compound & space group & system & method & remark & result \\
\hline
TiRh4Zn2Al & P4/mmm & - & PET-MAD-S 1.6 (machine-learned potential) & - & G$_{H}$ 91.82 GPa; Young's modulus E in the Hill approximation 234.8 GPa; elastic modulus C$_{11}$ 305.5 GPa; elastic modulus C$_{12}$ 92.66 GPa; elastic modulus C$_{13}$ 128.7 GPa; elastic modulus C$_{33}$ 279.7 GPa \\
TiCr$_{2}$ intermetallic & Fd$\bar{3}$m & - & HISS & - & density of electronic states g(E) within roughly 0.4 eV on either side of the Fermi level 0.346 states/eV per atom; G$_{H}$ 74.99 GPa; Young's modulus E in the Hill approximation 204.1 GPa; elastic modulus C$_{11}$ 307.3 GPa; elastic modulus C$_{12}$ 213.8 GPa; elastic modulus C$_{44}$ 102.9 GPa \\
TaFe$_{2}$Ni$_{2}$Zn intermetallic & Imm2 & superlattice period 1 + 1 & HISS & - & total magnetic moment per atom 1.08 μB per atom \\
TiPtCuAu intermetallic & I$\bar{4}$m2 & - & r2SCAN & - & total magnetic moment per atom 0.15 μB per atom \\
Ir$_{3}$Rh$_{3}$Sn$_{2}$ intermetallic & R$\bar{3}$m & superlattice period 2 + 2 & OFR2 & doubtful: it includes the strain energy of another functional's geometry & formation enthalpy -0.09 eV per atom \\
cobalt molybdenum arsenide CoMoAs$_{2}$ & P6$_{3}$/mmc & - & rSCAN & doubtful: it includes the strain energy of another functional's geometry & formation enthalpy -0.29 eV per atom \\
CrC & P63/mmc & - & r2SCAN & - & density of electronic states g(E) within roughly 0.4 eV on either side of the Fermi level 0.550 states/eV per atom \\
rubidium lanthanum rhenium nitride Rb$_{2}$LaReN$_{4}$ & I$\bar{4}$ & - & r2SCAN & - & mean atomic volume 21.5 A^3/atom \\
LaAu$_{4}$Ag intermetallic & F$\bar{4}$3m & - & mTASK & - & density of electronic states g(E) within roughly 0.4 eV on either side of the Fermi level 0.471 states/eV per atom \\
ZrCu$_{2}$Ag$_{3}$ intermetallic & Imm2 & - & PBEsol & - & density of electronic states g(E) within roughly 0.4 eV on either side of the Fermi level 0.492 states/eV per atom \\
strontium magnesium nickel silicide SrMgNi$_{2}$Si$_{2}$ & P$\bar{3}$m1 & - & PBEsol+DMFT & - & largest screened d-shell local moment in the paramagnetic phase 0.034 Bohr magnetons; largest instantaneous d-shell magnetic moment 0.935 Bohr magnetons; quasiparticle mass enhancement 1.105 \\
gold tin antimonide AuSn$_{4}$Sb & R$\bar{3}$m & - & HSE06 & - & density of electronic states g(E) within roughly 0.4 eV on either side of the Fermi level 0.391 states/eV per atom \\
MgZrCo$_{2}$Ni$_{2}$ intermetallic & Imm2 & superlattice period 1 + 1 & PET-OMat-S (machine-learned potential) & - & G$_{H}$ 70.46 GPa; Young's modulus E in the Hill approximation 181.2 GPa; highest phonon frequency at q = 0 for the cell used in the calculation 335.2 cm^-1; ν$_{VRH}$ 0.286; longitudinal acoustic velocity (polycrystalline average) 5.696 km s⁻¹; transverse acoustic velocity v$_{T}$ in polycrystalline form 3.118 km s⁻¹ \\
hafnium silver mercury nitride Hf$_{4}$AgHgN$_{2}$ & P$\bar{6}$m2 & superlattice period 1 + 1 & HSE06 & - & density of electronic states g(E) within roughly 0.4 eV on either side of the Fermi level 0.309 states/eV per atom; highest phonon frequency at q = 0 for the cell used in the calculation 539.6 cm^-1 \\
AgCu intermetallic & R$\bar{3}$m & - & r2SCAN & - & mean atomic volume 14.6 A^3/atom \\
NaPoS$_{2}$ & I4$_{1}$/amd & - & r2SCAN & - & D$_{calc}$ 5.169 g/cc; mean distance to the closest neighbouring atom 2.769 Å; unit cell dimension a 5.792 Å; c lattice constant 11.34 Å; average distance between S and its 6 nearest neighbours 2.877 Å \\